DFT results

- CoCrFeO<sub>4</sub> [Imma, #74], substitutional lead on the iron site, 1 in 4: r2SCAN (remark: not the ground state) lattice constant a 5.944 Å, lattice constant b 5.979 Å, lattice constant c 8.602 Å, mean distance from the doped site to its 4 nearest neighbours 2.186 Å, change in volume per atom 4.419 %
- IrBiTe [P2<sub>1</sub>3, #198], neutral tellurium vacancy defect, 48-atom cell, from the pure elements: HSE06 (remark: doubtful: it includes the strain energy of another functional's geometry) formation energy 4.2 eV
- Y3C, (11-20) film, about 7 Å thick, with Sc for the outermost Y: HISS+SOC work function 2.8 eV
- SrMg<sub>4</sub>Pd<sub>2</sub> [P4<sub>2</sub>/mnm, #136], substitutional gold on the palladium site, 1 in 8: HSE06 substitution energy 0.1 eV
- Ru<sub>3</sub>Pd<sub>2</sub>Ni<sub>3</sub>Ge<sub>8</sub> [Pm, #6], neutral germanium-on-nickel antisite (site 2 of 3), 32-atom cell, from the pure elements: PET-OMat-S (machine-learned potential) formation energy 2.0 eV
- W<sub>3</sub>B<sub>2</sub> [P4/mbm, #127], substitutional carbon on the boron site, 1 in 12: PET-OMat-S (machine-learned potential) substitution energy 2.1 eV
- NbV<sub>2</sub>Ga<sub>2</sub>, film with its surfaces parallel to the (001) planes, about 10 Å thick ({110} on the underlying tetragonal axes), with Ta for the outermost V: PBEsol mean distance to the nearest neighbour 2.612 Å, height between the outermost atoms 8.514 Å, distance from a replaced site to the nearest atom of the rest of the film 2.599 Å
- Ta<sub>2</sub>C(10-10) surface [P-31m, #162], 7.8 Å film: PBEsol density of states within about 0.2 eV of the Fermi level 0.589 states/eV per atom